First-principles data

cubic Cs3Co(NO2)6 [Fm-3]
functional: r2SCAN+U
K/μ: 1.93
longitudinal acoustic velocity: 3.16 km/s
vt: 1.75 km/s
average sound speed v_avg: 1.95 km/s
Debye temp.: 230 K
glass limit of κ_lat: 0.58 W/(m·K)

rhombohedral SrMg2Cu2Sn2 [R-3m]
functional: r²SCAN
remark: metallic, and in good metals electrons carry most of the heat
K/μ: 1.22
longitudinal acoustic velocity: 4.18 km/s
vt: 2.62 km/s
average sound speed v_avg: 2.88 km/s
Debye temp.: 304 K
glass limit of κ_lat: 0.66 W/(m·K)

hexagonal Rb3Os2Br9 [P6_3/mmc]
functional: r2SCAN+rVV10
K/μ: 1.96
longitudinal acoustic velocity: 2.39 km/s
vt: 1.32 km/s
average sound speed v_avg: 1.47 km/s
Debye temp.: 141 K
glass limit of κ_lat: 0.29 W/(m·K)

monoclinic Ga7Al3 [C2/m]
functional: r²SCAN
remark: metallic, and in good metals electrons carry most of the heat
K/μ: 7.75
longitudinal acoustic velocity: 3.72 km/s
vt: 1.24 km/s
average sound speed v_avg: 1.41 km/s
Debye temp.: 163 K
glass limit of κ_lat: 0.52 W/(m·K)